We ran r2SCAN on CeC₃O₆H₃ (space group R3m) (-2% biaxial strain in the (0001) plane) and found that its magnetic moment is 0.08 μ_B/atom.